Simulation summary

Formula	Symmetry	System	Functional	Remark	Equilibrium activation energy Q for diffusion via W vacancies in the W-rich limit, measured from its lowest-energy site [eV]	Activation energy for W-vacancy-mediated diffusion at equilibrium under C-rich conditions, referenced to the most stable site [eV]
tungsten hemicarbide	P-31m	solute Mn atoms, chemical-potential range limited by precipitation of the pure elements or by vacancies forming spontaneously, without other compounds as competing phases	RPBE on r²SCAN geometries	the same calculation in r2SCAN missed its lab check; this route is in doubt	3.89	3.84